First-principles data

* tetragonal K4AgCl5 in I4, #79: r2SCAN+D4 electron effective mass 0.52 m₀
* cubic Ba4SrB3N6 in Im-3m, #229: LDA DOS within ~0.4 eV of EF 0.459 states/eV per atom